Calculated properties

half-Heusler YPdSb
functional: r²SCAN+rVV10
relative total energy ΔE of the PbFCl-type polymorph: 101 meV/atom

half-Heusler yttrium platinum antimonide, type: PbFCl
functional: GGA-PBEsol
relative total energy ΔE of the PbFCl-type polymorph: 238 meV/atom

NbCoSn half-Heusler
functional: r²SCAN
relative total energy ΔE of the PbFCl-type polymorph: 268 meV/atom